DFT results

Within DFT (LDA), polar orthorhombic (Pca21) ZrO2 with Nd on 6.25% of the cation sites and compensating vacancies on 1.56% of the O sites ((111) film at -2% biaxial strain, one quasi-random Zr30Nd2O63 cell, single domain, axis 1 the long one and 3 along the polarization as counted from fluorite) (remark: not checked against measurements) is found to have a piezoelectric modulus e31 of 5.85 C/m2, a piezoelectric modulus e32 of -1.76 C/m2, a piezoelectric modulus e15 of 0.41 C/m2 and a piezoelectric modulus e24 of 1.26 C/m2.